When Ti(NH$_{3}$)F$_{2}$(a) → Ti(NH$_{3}$)F(a) + F(a) on TiN(100)-N/Ti is calculated with rev-vdW-DF2, the d(Ti–F) at the transition state for the bond being cleaved is 2.83 Å, the magnitude of the imaginary frequency at the transition state in the rigid-slab approximation is 85 1/cm, the Q$_{ads}$^TS (Bader, net) is -0.03 e and the ΔE$_{ZPE}$‡ for the forward reaction is -0.01 eV. When TiF* dissociation to Ti* + F* over the Si-terminated C54-TiSi$_{2}$(111) slab is calculated with rev-vdW-DF2, the d(Ti–F) at the transition state for the bond being cleaved is 2.64 Å, the magnitude of the imaginary frequency at the transition state in the rigid-slab approximation is 104 1/cm, the Q$_{ads}$^TS (Bader, net) is 0.14 e and the ΔE$_{ZPE}$‡ for the forward reaction is -0.01 eV. We ran rev-vdW-DF2 on the reaction Al(CH3CH(CH2)CH3)3* + TiF4* → Al(CH3CH(CH2)CH3)3F* + TiF3* on Al-terminated γ-TiAl(110) (remark: a lower path, on which other bonds change too, may exist; a much lower path may exist; further bonds break past the saddle) and found that its d(Ti–F) at the transition state for the bond being cleaved is 2.33 Å, its d(Al–F) at the transition state for the incipient bond is 2.57 Å, its magnitude of the imaginary frequency at the transition state in the rigid-slab approximation is 72 1/cm, its Q$_{ads}$^TS (Bader, net) is -1.86 e and its ΔE$_{ZPE}$‡ for the forward reaction is -0.03 eV.